At the G0W0 for the filled bands (from r²SCAN, with r²SCAN's spin-orbit coupling) level, ZrOSe (P2_13) shows a theoretical band gap by G0W0 of 3.06 eV, a width of the top group of valence bands by G0W0 of 5.75 eV and a theoretical excess of G0W0's gap over the width of the top valence bands of -2.69 eV.